DFT results

With HSE06 on r2SCAN geometries, we obtain for the P-4m2 phase of Si3Ge with bismuth substituted for 6.25% of its germanium atoms (7.5×10²⁰ dopants per cm³) (ordered alloy, periodic array of neutral dopants, at the undoped r2SCAN lattice, no spin-orbit coupling) (remark: this method missed its lab check; the sampled k-points may miss some valleys) an EF − EV of 1.225 eV, a conduction-electron optical mass m_opt of 0.423 m_0 and a bare plasma energy of 1.57 eV. Calculations on the aqueous cleavage of the Si-O bond of SiF3-OGe(OH)3 (a cluster model of SiGe's oxide) by OH⁻ (3 further explicit waters, etchant at 1 mol/L, associative path) with LC-ωPBE-D3(BJ)/SMD//B3LYP-D4 (remark: this method missed its lab check) yield an activation free energy at 25 °C (largest rise from the reactants or any earlier minimum) of 61.1 kJ/mol and a log₁₀(k_TST/s⁻¹) per bond (25 °C, [etchant] = 1 M) of 2.1. With r2SCAN+rVV10, we obtain for cerium-doped ZrO2 in the polar Pca2_1 phase, Ce on 25% of cation sites (stress-free, one quasi-random Zr24Ce8O64 cell, single domain, axis 1 the long one and 3 along the polarization as counted from fluorite) (remark: not checked against measurements; the polar phase is strongly distorted) an elastic constant C11 of 312 GPa, an elastic constant C22 of 387 GPa, an elastic constant C33 of 389 GPa, an elastic constant C23 of 148 GPa, an elastic constant C13 of 122 GPa and an elastic constant C12 of 135 GPa. Calculations on bis(cyclopentadienyl)ruthenium adsorbed on a full inhibitor layer of butylphosphonic acid (bound by BuPO3H2 + OH* → PC4H10O3* + H2O; 3.4 per nm²), less one molecule per cell, on amorphous SiO2 with 4.1 OH per nm² (1.45 nm² cell, gas at 10 Pa) with transition-state theory on r2SCAN+rVV10 (remark: not checked against measurements; one patch of a glass that a learned potential made; the slab has a lower form; with estimated vibrations) yield a log₁₀ of the equilibrium fractional surface coverage of the undissociated molecule at 250 °C, reactions excluded of -4.5. Calculations on the etch step (*Ge)2SiF2 + HF(g) + H2O(g) → (*Ge)SiF3 + *GeH + H2O(g) (HF breaking the Si-Ge back bond, with H2O as the proton's relay; once the site has reacted with 1 HF) on Si0.5Ge0.5(100)-(2×1), with one H on each dimer atom (at a site where one Si atom starts bonded to F at 1.60, F at 1.60, Ge at 2.37, Ge at 2.37 Å, 1.22 nm² cell) with r2SCAN+rVV10 (remark: one random arrangement of the alloy; the saddle covers only a later part of the step) yield a ZPE(TS) − ZPE(adsorbed state) of -0.04 eV and a difference in zero-point vibrational energy between the transition state and the separated reactants of 0.12 eV. With HSE06 on r2SCAN geometries, we obtain for a Zn atom (neighbours O at 1.85, 1.90 and 2.06 Å; nearest metal Ga at 2.97 Å; 6.06 Å from the defect) at an O vacancy (charge +1; the missing O was bonded to 2 In and 1 Ga; nearest metals In at 2.4 Å, In at 2.5 Å, Ga at 3.1 Å, Ga at 3.1 Å and In at 3.5 Å) in low-density amorphous InGaZnO4 (5.24 g/cm³) (remark: a learned potential made the glass; this form is never the stable one in HSE06) a local s spin magnetization inside the PAW sphere of 0.020 electrons, a p contribution to the atom's net spin in its projector augmented-wave (PAW) sphere of 0.029 electrons and a d-orbital spin population in the atom's PAW sphere of 0.014 electrons. With ωB97X-D3(BJ), we obtain for gaseous PtMe⁺ (singlet, cation of: methylplatinum) (remark: lacks the spin-orbit correction) a zero-point energy correction of 0.940 eV, a lowest harmonic vibrational wavenumber of 527 cm⁻¹ and a max. harmonic vib. freq. of 3158 cm⁻¹. With RPBE, we obtain for P in place of Si at the Σ = 5 (310) symmetric tilt grain boundary (tilt axis [001]) in fluorite CoSi2 (one solute atom per 0.89 nm²) (remark: not checked against measurements) a minimum segregation energy over all sites, relative to a substitutional site in bulk CoSi2 (negative if bound) of -0.56 eV. Calculations on an isolated 0.72 nm thick (110) slab of scandium trialuminide (Al3Sc) (No. 221) (5 atomic layers, both faces Al-terminated, with 4.2 Cl atoms/nm² adsorbed in an ordered layer on the top face) with RPBE on rescaled r2SCAN geometries (remark: this method missed its lab check on elements' work functions) yield a WF (avg. of top and bottom faces) of 4.13 eV. With HSE06 hybrid DFT, we obtain for Nb5Pd4As4 (I4/m) (r2SCAN structure) a specific Sharvin conductance, (001) plane of 0.343 ×10¹⁵ S/m², a specific Sharvin conductance, (100) plane of 0.260 ×10¹⁵ S/m², a specific Sharvin conductance, (110) plane of 0.260 ×10¹⁵ S/m², a specific Sharvin conductance, (101) plane of 0.336 ×10¹⁵ S/m² and a specific Sharvin conductance, (111) plane of 0.328 ×10¹⁵ S/m². With r2SCAN+rVV10, we obtain for the band of the bend of GeH bonded to three Ge (24 modes per cell) on fully H-covered Ge(110) surface (one terminal H per first-layer Ge) (1.4 nm² cell) an intensity-weighted ⟨ν̃_harm⟩ of 560 cm⁻¹ and a harmonic wavenumber ν̃ of the deuterated analogue (D instead of H) of 400 cm⁻¹. Calculations on Al(CH3CH(CH2)CH3)3F* → Al(CH3CH(CH2)CH3)3* + F* on the Al/Ir-terminated IrAl(110) surface with harmonic transition-state theory on optB88-vdW//rev-vdW-DF2 (remark: the same calculation in rev-vdW-DF2 missed its lab check on barriers; a bond is so stretched that an adsorbate may be little more than its pieces; the barrier may be far too high, as the path may not begin at the reactant's lowest pose) yield a log10 kf(200 °C) in s⁻¹ of 1.2, a log10 kf(300 °C) in s⁻¹ of 3.2 and a log10 kf(400 °C) in s⁻¹ of 4.6. With ωB97M-V//ωB97X-D3(BJ), we obtain for the SO + OH⁺ product channel in the gas-phase dissociation of SO(OH)⁺ (remark: not checked against measurements) a reaction energy for dissociation at 0 K of 7.15 eV. With HSE06 (relaxed in HSE06), we obtain for H interstitial in an amorphous Ga-Zn mixed oxide (Ga:Zn = 1:1 by moles of metal) (remark: a learned potential made the glass; not checked against measurements; in r2SCAN it would probably ionise first at some sites; a larger cell would probably lower r2SCAN's barrier at some sites) a standard deviation over sites of the lowest single-hop barrier, charge -1, from H on metal to a hydroxyl of 0.38 eV. With HSE06 ΔSCF on r2SCAN+rVV10 geometries, we obtain for a Cl atom (bonded to Si, and to Al of the surface; one of 2 alike) of intact adsorbed SiH2Cl2 on bare AlN(10-10) (coverage 1.08 per nm²) (remark: not checked against measurements; at best metastable, as a reacted form is lower) a ΔEB(Cl 2p3/2) relative to Si-bonded Cl in SiH2Cl2 gas of 0.04 eV. Calculations on the reaction Ga(CH3)3(g) + H* → Ga(CH3)2* + CH4(g) (exchange with a surface group; the two bonds swap partners) at a surface Si atom on hydrogen-covered Si(001) with a (2×1) reconstruction (2.36 nm² cell) with transition-state theory on HSE06-D3(BJ)//r2SCAN+rVV10 with a ωB97M-V cluster correction (remark: not checked against measurements) yield a log10 surface reaction rate constant (s⁻¹, from the adsorbed state, 800 °C) of 5.6 and a log10 surface reaction rate constant (s⁻¹, from the adsorbed state, 1000 °C) of 6.6.